At the MACE-MPA-0 (machine-learned potential) level, chalcopyrite CuBSe₂ shows a compression modulus of 89 GPa.

According to LDA, tetragonal Zn₂BaAsSb (P4/nmm, tetragonal) has a compression modulus of 61 GPa.

According to PET-OMat-S (machine-learned potential), V2SeS (Pmc21) has a compression modulus of 99 GPa.

At the MACE-MPA-0 (machine-learned potential) level, monoclinic Ni₂MnPt₆Fe₃ (C2/m, monoclinic) (remark: not the ground state) shows a compression modulus of 200 GPa.

At the GGA-PBEsol level, tetragonal Rh₂WMg (P4/mmm, tetragonal) shows a compression modulus of 180 GPa.

At the GGA-PBEsol level, tetragonal AlAgZr₂ (I4/mmm, tetragonal) shows a compression modulus of 111 GPa.

At the PET-MAD-S 1.6 (machine-learned potential) level, orthorhombic ordered HfTa₂Si₁.₅Ge₀.₅ (Amm2, orthorhombic) shows a compression modulus of 165 GPa.

According to GGA-PBEsol, trigonal Bi₃Sc₉C₂N (P3̄m1, trigonal) has a compression modulus of 103 GPa.

According to PET-OMAD-S (machine-learned potential), rhombohedral Sc₃Y₅As₈ (R3̄m, rhombohedral) has a compression modulus of 79 GPa.

At the SevenNet-0+D3(BJ) (machine-learned potential) level, rhombohedral Tl₂BaO₂ (R3̄m, rhombohedral) shows a compression modulus of 33 GPa.

At the HISS level, SrVAlS4 (P4/nbm) shows a compression modulus of 38 GPa.

According to GGA-PBEsol, hexagonal InHf₄MgN₂ (P6̄m2, hexagonal) has a compression modulus of 135 GPa.